Computed values

Q: What does r2SCAN+rVV10 give for a neutral vacant O site (Va_O) (site 1 of 2) in anhydrite (calcium sulphate) in Cmcm (cell size N_atoms = 48)?
A: The calculated largest energy gap near the Fermi level is 6.068 eV and the calculated energy gap between occupied and unoccupied states is 6.068 eV.